Calculated properties

Formula & Space group & Method & Remark & Result \\
\hline
Cu2ZnSi & #160 & r²SCAN & - & 3d-projected local density of states at the Fermi level per eV per copper atom 0.073; 3d-projected local density of states at the Fermi level per eV per zinc atom 0.006; 3p-projected local density of states at the Fermi level per eV per silicon atom 0.21 \\
TiNbFeCo & #216 & r²SCAN & - & bare intraband plasma frequency ħω_p 3.94 eV; lowest volume plasmon energy Ep 16.37 eV; αs (opaque sample) 43 %; VLT (10 nm film) 17 %; average interband ε₂ between 800 and 2500 nm 30 \\
Ag3TeS4 & #121 & r²SCAN+rVV10 & - & interband imaginary permittivity ε″ at 3 eV 7.1; interband imaginary permittivity ε″ at 5 eV 3.5 \\
TaFe4Ru & #216 & r²SCAN & - & interband imaginary permittivity ε″ at 0.5 eV 61; interband imaginary permittivity ε″ at 0.75 eV 62; interband imaginary permittivity ε″ at 1 eV 38; interband imaginary permittivity ε″ at 1.25 eV 32; interband imaginary permittivity ε″ at 1.5 eV 36; interband imaginary permittivity ε″ at 2 eV 31 \\
K4LaTb3Se8 & #166 & r²SCAN+rVV10 shifted to the HSE06 gap & 4f levels left out & calculated excess of the optical onset over the energy gap 0.55 eV; E_onset (direct absorption, α = 10/μm) 3.50 eV; 589 nm absorption coefficient due to k-conserving transitions 0.00 per μm; ideal solar cell efficiency η (thickness L = 0.5 μm, direct absorption) 2.0 % \\
Ba5Bi2O2 & C2/m & r²SCAN+rVV10 & - & average atomic basin volume of barium from Bader analysis 29.9 Å³; average atomic basin volume of bismuth from Bader analysis 61.7 Å³; average atomic basin volume of oxygen from Bader analysis 17.4 Å³ \\
NiH2I2 & C2/m & r²SCAN+U+rVV10 & - & paramagnetic Curie temperature θp 51 K \\
Ba5In2Bi5 & C2/m & r²SCAN+rVV10 & - & compression modulus 30 GPa \\